Simulation summary

crystal	symmetry	method	formation energy [eV per atom]
AuBiCuSb	P3m1, #156	PET-OMat-S (machine-learned potential)	0.00
Si2C3	R-3m	rVV10	0.50
Ge3Sb4	P63/m, #176	LDA	0.32
N4Nb3Ta	Cmmm, #65	PBE	-0.97